Simulation summary

r2SCAN+rVV10 gives a shorted capacitor of polar (Pca21) Hf0.5Zr0.5O2 (001) between Mo(110) electrodes (8 cation planes thick, ordered alloy, bcc Mo strained to fit the film, abrupt single-domain model, polarization counted from cubic fluorite, with W in place of the metal of the electrode's first plane at its top interface, polarized toward the top interface, planes counted from the interface that the polarization points away from) (remark: not checked against measurements) a DOS at the Fermi level in cation layer 7 of 0.0087 per eV per cation and a DOS at the Fermi level in cation layer 8 of 0.20 per eV per cation.